Calculated properties

- B2 IrSc (No. 221): PBEsol G-modulus 74 GPa, modulus of elasticity 197 GPa
- spinel CuRh2S4 (Fd-3m): r2SCAN incompressibility 120 GPa